Compound & Space group & Method & Result \\
\hline
AgCu₅S₄ & #59 & DFT-r2SCAN & interband ε2 (0.5 eV) 29; interband ε2 (0.75 eV) 16; interband ε2 (1 eV) 8.3; interband ε2 (1.25 eV) 5.2; interband ε2 (1.5 eV) 3.5; interband ε2 (2 eV) 1.7 \\
LiPbPaS₄ & #74 & r2SCAN+rVV10 & energy of formation -1.38 eV per atom \\
GaGeAt & #63 & r2SCAN + spin-orbit coupling & valence spin splitting 0.00 meV; valence spin splitting coefficient α 0.00 eV Å; conduction spin splitting 0.00 meV; conduction spin splitting coefficient α 0.00 eV Å \\
C₆H₁₄CuN₄O₁₂ & #2 & DFT-HSE06 & theoretical band gap 4.28 eV \\